Calculated properties

r2SCAN gives a Ga atom (bonded to 4 O; 3.30 Å from the defect) at an O vacancy (charge +2; the missing O was bonded to 3 In and 1 Ga; nearest metals In at 2.1 Å, Ga at 2.3 Å, In at 2.5 Å, In at 3.0 Å and Ga at 3.3 Å) in amorphous InGaZnO4 (remark: not checked against measurements; a learned potential made the glass; includes a lasting rearrangement of the glass; without the cell's charged background, about 0.2 eV higher per unit of positive charge; with the core hole its sign may differ) an initial-state ΔBE(Ga 1s) vs. the Ga mean in the defect-free film of -0.05 eV and an initial-state gallium 1s core-electron binding energy minus that of the same atom without the defect of 0.12 eV.